PBE predicts that the (110) surface of Fe2CoNi (P4/mmm) (d_slab = 7.2 Å) has an average nearest-neighbour interatomic distance of 2.457 Å, a film thickness (nucleus to nucleus) of 5.451 Å and a smallest interatomic separation of 2.437 Å. r²SCAN predicts that the (110) surface of chalcopyrite copper indium diselenide (d_slab = 8.1 Å) has an average nearest-neighbour interatomic distance of 2.417 Å, a film thickness (nucleus to nucleus) of 6.687 Å and a smallest interatomic separation of 2.321 Å. PBEsol gives the (001) surface of ullmannite nickel antimony sulfide (d_slab = 8.8 Å) an average nearest-neighbour interatomic distance of 2.332 Å, a film thickness (nucleus to nucleus) of 7.423 Å and a smallest interatomic separation of 2.224 Å. PBEsol gives the (010) surface of Ag2PdSn (P2_1/m) (d_slab = 7.0 Å) an average nearest-neighbour interatomic distance of 2.766 Å, a film thickness (nucleus to nucleus) of 4.870 Å and a smallest interatomic separation of 2.666 Å. r²SCAN predicts that the (110) surface of MgZnO2 (P4/mmm) (d_slab = 17.0 Å) has an average nearest-neighbour interatomic distance of 2.112 Å, a film thickness (nucleus to nucleus) of 14.95 Å and a smallest interatomic separation of 2.091 Å. PBE predicts that the (11-20) surface of FeCoNi (P3m1) (d_slab = 6.0 Å) has an average nearest-neighbour interatomic distance of 2.391 Å, a film thickness (nucleus to nucleus) of 4.050 Å and a smallest interatomic separation of 2.356 Å. PBEsol predicts that the (10-10) surface of CrTaC2 (R-3m) (d_slab = 4.4 Å) has an average nearest-neighbour interatomic distance of 1.973 Å, a film thickness (nucleus to nucleus) of 3.891 Å and a smallest interatomic separation of 1.848 Å. PBE predicts that the (100) surface of TaNi3 (Pmmn) (d_slab = 10.6 Å) has an average nearest-neighbour interatomic distance of 2.516 Å, a film thickness (nucleus to nucleus) of 8.511 Å and a smallest interatomic separation of 2.458 Å. rev-vdW-DF2 predicts that a free-standing 2D crystal of Fe2SSe (P4mm) (2 layers thick) (remark: doubtful) has an average nearest-neighbour interatomic distance of 2.194 Å, a geometric thickness (center to center of the outermost atoms) of 7.850 Å and an avg. interlayer spacing of 5.237 Å. r2SCAN+D3(BJ) predicts that a free-standing 2D crystal of NbWS2Te2 (Cm) (2 layers thick) has an average nearest-neighbour interatomic distance of 2.525 Å, a geometric thickness (center to center of the outermost atoms) of 9.836 Å and an avg. interlayer spacing of 6.452 Å. r²SCAN gives the (001) surface of rock-salt lutetium bismuthide (Fm-3m) (d_slab = 12.3 Å) an average nearest-neighbour interatomic distance of 3.065 Å, a film thickness (nucleus to nucleus) of 9.673 Å and a smallest interatomic separation of 3.013 Å. PBE+D3(BJ) predicts that a free-standing 2D crystal of indium monotelluride (InTe) (P-6m2) (1 layer thick) has an average nearest-neighbour interatomic distance of 2.823 Å, a geometric thickness (center to center of the outermost atoms) of 5.608 Å and a lattice parameter along the a axis of 4.308 Å. PBE predicts that a sheet of Zn3Si2GeCl18 has an average nearest-neighbour interatomic distance of 2.297 Å, a geometric thickness (center to center of the outermost atoms) of 2.730 Å, a lattice parameter along the a axis of 10.63 Å, a Ge–neighbour distance averaged over the 6 closest atoms of 2.335 Å and a Si–neighbour distance averaged over the 6 closest atoms of 2.240 Å. r2SCAN+rVV10 gives a free-standing 2D crystal of SnBiSbTe4 (C2/m) (2 layers thick) an average nearest-neighbour interatomic distance of 3.073 Å, a geometric thickness (center to center of the outermost atoms) of 25.23 Å and an avg. interlayer spacing of 14.01 Å. PBE gives the (100) surface of D023-ZrGa3 (d_slab = 10.0 Å) an average nearest-neighbour interatomic distance of 2.751 Å, a film thickness (nucleus to nucleus) of 8.480 Å and a smallest interatomic separation of 2.609 Å. PBEsol predicts that the (100) surface of HfNi2Si2 (I4/mmm) (5.6 Å film) has an average nearest-neighbour interatomic distance of 2.322 Å, a film thickness (nucleus to nucleus) of 4.161 Å and a smallest interatomic separation of 2.174 Å. PBE predicts that the (100) surface of Na4PdPtAs4 (C2/m) (d_slab = 6.8 Å) has an average nearest-neighbour interatomic distance of 2.712 Å, a film thickness (nucleus to nucleus) of 5.098 Å and a smallest interatomic separation of 2.489 Å. PBE predicts that the (11-20) surface of CuPt-ordered InGaSb2 (R3m) (d_slab = 6.8 Å) has an average nearest-neighbour interatomic distance of 2.733 Å, a film thickness (nucleus to nucleus) of 5.239 Å and a smallest interatomic separation of 2.671 Å. PBE predicts that the (10-10) surface of In5GaP6 (P31m) (12.5 Å film) has an average nearest-neighbour interatomic distance of 2.487 Å, a film thickness (nucleus to nucleus) of 10.94 Å and a smallest interatomic separation of 2.386 Å. PBEsol gives the (11-20) surface of Ni2GaAl2 (P3m1) (d_slab = 8.0 Å) an average nearest-neighbour interatomic distance of 2.390 Å, a film thickness (nucleus to nucleus) of 6.123 Å and a smallest interatomic separation of 2.353 Å. PBEsol predicts that the (101) surface of bismuth oxyselenide (Bi2O2Se) (I4/mmm) (d_slab = 3.7 Å) has an average nearest-neighbour interatomic distance of 2.272 Å, a film thickness (nucleus to nucleus) of 1.953 Å and a smallest interatomic separation of 2.108 Å. PBEsol predicts that the (100) surface of Ba2CaB2O6 (C2/m) (d_slab = 8.4 Å) has an average nearest-neighbour interatomic distance of 1.705 Å, a film thickness (nucleus to nucleus) of 8.172 Å and a smallest interatomic separation of 1.353 Å. PBE predicts that the (0001) surface of Mg3Au (P63/mmc) (4.3 Å film) has an average nearest-neighbour interatomic distance of 2.769 Å, a film thickness (nucleus to nucleus) of 2.818 Å and a smallest interatomic separation of 2.721 Å. r²SCAN gives the (100) surface of Mg4ZnO5 (C2/m) (4.3 Å film) an average nearest-neighbour interatomic distance of 1.856 Å, a film thickness (nucleus to nucleus) of 3.317 Å and a smallest interatomic separation of 1.803 Å.